DFT results

r2SCAN predicts that Co2SrAs2 (I4/mmm, No. 139) has a net magnetic moment of 0.00 μB per atom.
r2SCAN+rVV10 gives Bi2MgNa (I4/mmm, No. 139) a net magnetic moment of 0.00 μB per atom.
r2SCAN+rVV10 predicts that AlAg2BS4 (I-4, No. 82) has a net magnetic moment of 0.00 μB per atom.
PBEsol predicts that Pt4Y (Imma, No. 74) has a net magnetic moment of 0.00 μB per atom.
r2SCAN predicts that Sr3Ni4Zn4 (I-43m) has a net magnetic moment of 0.00 μB per atom.
r2SCAN+rVV10 gives ZnHf2N (P6_3/mmc, No. 194) a net magnetic moment of 0.00 μB per atom.
r2SCAN0 gives LuAM (LuAM) a net magnetic moment of 0.00 μB per atom.
r2SCAN gives ReO3-type calcium hexafluorozirconate a net magnetic moment of 0.00 μB per atom.